Calculated properties

r2SCAN+rVV10 gives AgScSeS (R3m) a density of 5.38 g/cm³, a formation energy with respect to competing phases of 56 meV atom⁻¹ and an E_coh of 4.62 eV per atom.
optB86b-vdW gives In2Te3 (P-3m1) a formation energy per atom of -0.2 eV per atom. In the lab, In2Te3 (F-43m) shows a formation enthalpy of -191.6 kJ/mol (298.15 K).
DFT (r2SCAN) gives CaNb2O6 (Pbcn) a modulus of rigidity of 55 GPa and an E of 141 GPa.
G0W0@r2SCAN predicts that Ga3AlSb2As2 (P-4m2) (start: r²SCAN, carriers: holes) has a G0W0 hole effective mass along the lightest direction of 0.19 mₑ, a G0W0 hole effective mass along the heaviest direction of 0.50 mₑ, an assured m*_DOS,h (G₀W₀) of 0.22 mₑ, a Nv*K* (holes, G_0W_0) of 0.9 and an assured G₀W₀ valence-band complexity factor of 0.9.
r2SCAN+U gives rhombohedral lithium molybdenum oxide LiMoO2 (R-3m, no. 166) a calculated smallest direct band-gap energy Eg,dir of 3.56 eV and a calculated Eg^SOC of 3.39 eV.
DFT (r2SCAN) gives Cr2O3F (Amm2) a V/N of 10 Å3/atom.
Ziman's formula (on r2SCAN's electron-phonon coupling, with PBEsol's spin-orbit correction) predicts that TaPt2 (Cmcm) (spin-orbit: if heavy) has a relative increase in electron-phonon resistivity with temperature at 300 K in r²SCAN (spin-orbit correction included, if any) of 0.345 % per K.
DFT (r2SCAN) predicts that trigonal Th2SiH2S (P-3m1, no. 164) has a formation energy per atom of -1.2 eV per atom.